Q: What does PET-MAD-S 1.6 (machine-learned potential) give for LaTeF [P4/nmm]?
A: The ΔEf is -3.07 eV per atom.

Task: estimate the PBE result for CO8Si3 [Cmmm] (remark: doubtful: it includes the strain energy of another functional's geometry).
Answer: ΔEf -1.71 eV per atom

Q: What does r2SCAN+rVV10 give for ordered ZnS0.6Se0.4 [Cm] (remark: doubtful: it includes the strain energy of another functional's geometry)?
A: The ΔEf is -0.94 eV per atom.

Task: estimate the rev-vdW-DF2 result for As2CSe5Si [P3m1].
Answer: ΔEf 0.40 eV per atom

Task: estimate the PBEsol result for MoN2Zr [P-6m2].
Answer: ΔEf -1.07 eV per atom

Task: estimate the PBEsol result for Pb2ZrSnO6 [P4mm].
Answer: ΔEf -2.03 eV per atom

Task: estimate the MACE-MPA-0 (machine-learned potential) result for In3N4Zr [Pm-3m].
Answer: ΔEf -0.11 eV per atom

Q: What does PBE give for GeNi3PtSi3 [Pm]?
A: The ΔEf is -0.48 eV per atom.

Q: What does LDA give for MoN3P [Amm2]?
A: The ΔEf is -0.80 eV per atom.

Task: estimate the PBEsol result for MnMo2Si [Fm-3m] (remark: not the ground state).
Answer: ΔEf -0.11 eV per atom

Q: What does PBE+D3(BJ) give for ReSeTe [R3m]?
A: The ΔEf is 0.07 eV per atom.

Task: estimate the SevenNet-0 (machine-learned potential) result for InLiO [C2/m].
Answer: ΔEf -1.13 eV per atom

Task: estimate the r2SCAN result for MoSi6W2 [I4/mmm].
Answer: ΔEf -0.36 eV per atom

Q: What does RPBE give for ordered Si0.5Ge0.5 [P6_3/mmc] (remark: doubtful: it includes the strain energy of another functional's geometry)?
A: The ΔEf is 0.39 eV per atom.

Task: estimate the PBE result for V2MnNi3Ga2 [Pn-3m].
Answer: ΔEf -0.26 eV per atom

Q: What does MACE-MPA-0 (machine-learned potential) give for AgNbS3 [R3c]?
A: The ΔEf is -0.47 eV per atom.